First-principles data

| crystal | space group | case | theory | remark | result |
|---|---|---|---|---|---|
| tetragonal Ba3HfSn2O9 | P4/mmm | (001) plane strained biaxially by -3%, remaining dimensions unchanged | GGA-PBE | - | energy relative to the unstrained cell 32.99 meV/atom; mean in-plane stress, positive in tension -12.68 GPa |
| trigonal SnGe3 | P-3m1 | (0001) plane strained biaxially by +1.6%, remaining dimensions unchanged | PET-OMat-S (machine-learned potential) | - | energy relative to the unstrained cell 5.216 meV/atom; mean in-plane stress, positive in tension 1.873 GPa |
| monoclinic Ga2AlPAs2 | C2 | biaxial ε∥ = +1.5%, (001) plane | MACE-MPA-0 (machine-learned potential) | - | energy relative to the unstrained cell 3.399 meV/atom; mean in-plane stress, positive in tension 1.567 GPa |
| cubic Co3NiSi8 | Pm-3m | biaxial ε∥ = -1.5%, (110) plane | GGA-PBE | - | energy relative to the unstrained cell 5.955 meV/atom; mean in-plane stress, positive in tension -4.928 GPa |
| CdI2-type stannic selenide | - | under +4.5% shear between [1-100] and [11-20] | PBE+D3 | - | energy relative to the unstrained cell 6.276 meV/atom; shear stress 1.661 GPa |
| baddeleyite-type titanium(IV) oxide | - | biaxial ε∥ = +3%, (100) plane | GGA-PBE | doubtful: it includes the strain energy of another functional's geometry | energy relative to the unstrained cell -1.107 meV/atom |
| CsPbCl2Br perovskite | P4/mmm | ε_[100] = -2%, uniaxial | SevenNet-l3i5 (machine-learned potential) | - | energy relative to the unstrained cell 2.261 meV/atom; uniaxial stress, positive in tension -0.942 GPa |
| trigonal In2GaPAs2 | P3m1 | ε_[0001] = +1%, uniaxial | r²SCAN | - | energy relative to the unstrained cell 0.909 meV/atom; uniaxial stress, positive in tension 1.147 GPa |
| rhombohedral GdGa2AlO6 | R3 | ε_[0001] = -1.5%, uniaxial | MACE-MPA-0 (machine-learned potential) | - | energy relative to the unstrained cell 1.528 meV/atom; uniaxial stress, positive in tension -3.064 GPa |
| rhombohedral PtCo3SnS2 | R-3m | ε_[0001] = -0.8%, uniaxial | PET-OMat-S (machine-learned potential) | - | energy relative to the unstrained cell 0.478 meV/atom; uniaxial stress, positive in tension -1.261 GPa |
| Ga2AlN3 | P3m1 | +1.5% uniaxial strain along [11-20] | CHGNet 0.3.0 (machine-learned potential) | - | energy relative to the unstrained cell 1.250 meV/atom; uniaxial stress, positive in tension 2.149 GPa |
| hexagonal HgZnS2 | P63mc | ε_[11-20] = +1.6%, uniaxial | r²SCAN | - | energy relative to the unstrained cell 1.034 meV/atom; uniaxial stress, positive in tension 0.912 GPa |
| orthorhombic MoGeSi | Cmcm | (010) plane strained biaxially by +2%, remaining dimensions unchanged | PET-MAD-S 1.6 (machine-learned potential) | - | energy relative to the unstrained cell 15.76 meV/atom; mean in-plane stress, positive in tension 8.681 GPa |
| tetragonal Sr3HfZr2O9 | P4/mmm | +2% [001] uniaxial strain, lateral dimensions fixed | PET-OMat-S (machine-learned potential) | - | energy relative to the unstrained cell 5.297 meV/atom; uniaxial stress, positive in tension 5.689 GPa |
| tetragonal HfZrC2 | P4/mmm | ε_[100] = -1.5%, uniaxial | PET-OMAD-S (machine-learned potential) | - | energy relative to the unstrained cell 2.978 meV/atom; uniaxial stress, positive in tension -5.201 GPa |
| Pb2SSe | P2/m | +2% biaxial strain in the (010) plane | GGA-PBEsol | - | energy relative to the unstrained cell 6.715 meV/atom; mean in-plane stress, positive in tension 1.937 GPa |
| triclinic Na6AsPS4Se4 | P1 | (001) plane strained biaxially by +1%, remaining dimensions unchanged | PET-OMAD-S+D3(BJ) (machine-learned potential) | - | energy relative to the unstrained cell 0.889 meV/atom; mean in-plane stress, positive in tension 0.656 GPa |
| trigonal SiGe | P3m1 | ε_[1-100] = +0.5%, uniaxial | PET-OMat-S+D3(BJ) (machine-learned potential) | - | energy relative to the unstrained cell 0.243 meV/atom; uniaxial stress, positive in tension 0.702 GPa |
| WMoSe4 | - | 2D form, isotropic in-plane strain of -2% | Stillinger-Weber (force field) | - | energy relative to the unstrained cell 11.85 meV/atom; mean in-plane stress, positive in tension -3.149 N/m |
| trigonal CrFeAs2 | P-3m1 | biaxial ε∥ = +1%, (0001) plane | MACE-MPA-0 (machine-learned potential) | doubtful: it relaxed to a cell whose proportions differ from the given one's by over 8% | energy relative to the unstrained cell 0.475 meV/atom; mean in-plane stress, positive in tension 0.481 GPa |
| PbCdI4 | P3m1 | +3.6% biaxial strain in the (0001) plane | r²SCAN+rVV10 | - | energy relative to the unstrained cell 11.70 meV/atom; mean in-plane stress, positive in tension 1.280 GPa |
| α-quartz silicon(IV) oxide | P3121 | biaxial ε∥ = -2.4%, (0001) plane | PW91 | - | energy relative to the unstrained cell 3.366 meV/atom; mean in-plane stress, positive in tension -2.017 GPa |
| hexagonal In4O4SeS | P-6m2 | biaxial ε∥ = -1%, (0001) plane | DFT-LDA | - | energy relative to the unstrained cell 2.164 meV/atom; mean in-plane stress, positive in tension -2.172 GPa |
| tetragonal Sr2ZrSnO6 | I4/m | biaxial ε∥ = +1.5%, (001) plane | PET-MAD-S 1.6 (machine-learned potential) | - | energy relative to the unstrained cell 5.369 meV/atom; mean in-plane stress, positive in tension 4.155 GPa |